Simulation summary

PBE predicts that ordered In0.2Al0.8P [R3m, rhombohedral] (uniaxial strain ∥ [0001]: -3%) has a direction-averaged hole mass mh (harmonic mean) of 0.389 m₀, a strain energy per atom of 8.584 meV per atom and a σ (uniaxial, tension positive) of -4.140 GPa.
PBEsol gives LuBiTa2Se8 [Cm, monoclinic] a direction-averaged hole mass mh (harmonic mean) of 0.791 m₀.
PBE gives Ta2NbVO10 [Pmm2, orthorhombic] a direction-averaged hole mass mh (harmonic mean) of 2.301 m₀.
LDA gives CaSnO2 [P4mm, tetragonal] a direction-averaged hole mass mh (harmonic mean) of 1.175 m₀.
LDA gives β-InSe (remark: doubtful: the gap is so narrow that the bands may be inverted) a direction-averaged hole mass mh (harmonic mean) of 0.086 m₀. As measured, InSe (γ, R3m) has a hole mass of 0.73 m_e (in the basal plane, photoluminescence).
PBE predicts that Pb2TiSnO6 [Amm2, orthorhombic] (shear strain of +4.5% between the [001] and [010] directions) (remark: doubtful) has a direction-averaged hole mass mh (harmonic mean) of 0.735 m₀.
r²SCAN predicts that GeTiO4 [P312, trigonal] (at the lattice parameters of GeSiO4) has a direction-averaged hole mass mh (harmonic mean) of 2.502 m₀.
r²SCAN gives InAl3P2As2 [R3m, rhombohedral] (at 4 GPa) a direction-averaged hole mass mh (harmonic mean) of 0.465 m₀.
GLLB-SC predicts that ScGaO3 [R32, rhombohedral] (at 16 GPa) (remark: doubtful) has a direction-averaged hole mass mh (harmonic mean) of 1.512 m₀.
GLLB-SC predicts that BN [P63/mmc, hexagonal] (+1% biaxial strain in (0001), no Poisson relaxation) (remark: doubtful) has a direction-averaged hole mass mh (harmonic mean) of 2.022 m₀.
PBE predicts that HfSi5N8 [I-4] (remark: doubtful) has a direction-averaged hole mass mh (harmonic mean) of 1.892 m₀.
PBEsol predicts that Sc2InGaS6 [Cm] has a direction-averaged hole mass mh (harmonic mean) of 0.664 m₀.